First-principles data

Task: estimate the r2SCAN+rVV10 result for AsIF8 [C2/c].
Answer: calculated minimum direct energy gap 3.19 eV and calculated band gap in the presence of spin-orbit coupling 3.15 eV

Task: estimate the r2SCAN+U shifted to the HSE06 gap result for potassium cerium niobium oxide (K2CeNb5O15) [P4/mbm].
Answer: calculated energy difference ΔE (absorption onset minus band gap) 0.76 eV, photon energy hν at the 10 per micron onset of direct absorption 4.74 eV, optical absorption coefficient for vertical transitions at a wavelength of 589 nm 0.34 per μm and ideal solar conversion efficiency of a 0.5 micron thick PV cell without phonon-assisted absorption 8.8 %